Compound; Space group; System; Theory; Computed bandgap [eV]
MoInO4; P21/c; -; HSE; 0.8
Ti3Cu2Ga; P4/mmm; (110) surface, 5.9 Å film; LDA; 0.0